Calculations on CsRbSbF5 (Amm2) (-1.6% biaxial strain in the (100) plane) with hybrid DFT (HSE06) yield a computed band gap of 6.17 eV.